compound & case & functional & remark & mean Br-Sn ICOHP (added Br bonded to 1 Sn) [eV] & mean Br-Sn bond order ICOBI (added Br bonded to 1 Sn) \\
\hline
initially bare rutile SnO2(110), after replacing 7.0 O per nm² by 2 Br each & 1.29 nm² cell & r²SCAN+rVV10 & a rebuilt layer, which a real surface needn't reach; from a provisional projection; sensitive to the slab's thickness & -5.42 & 0.86 \\